| formula | symmetry | case | functional | remark | result |
|---|---|---|---|---|---|
| FeCuB2 | Imm2, No. 44 | - | r²SCAN | without LO-TO splitting | ω_max(Γ) 891 cm-1 |
| RbCsMgBr3Cl | Imm2, No. 44 | - | vdW-DF2 | - | effective mass of electrons 0.36 m_e |
| IrB | Pnma, No. 62 | - | GGA-PBEsol | - | atomic volume 11 Å³ per atom |
| MgScPdZn | Imm2, No. 44 | - | LDA | - | computed E_gap 0.0 eV |
| LaNaSeTe | R-3m, No. 166 | - | HSE | - | atomic volume 32 Å³ per atom |
| HfZrSiP | R3m | - | MS-B86bl | - | atomic volume 19 Å³ per atom |
| GaVO4 | I41/amd | on the lattice of ScVO4 | GGA-PBEsol | without LO-TO splitting | ω_max(Γ) 829 cm-1 |
| Co4Al2InGe | Pmmm, No. 47 | - | HSEsol | - | total magnetic moment per atom 0.4 μB/atom |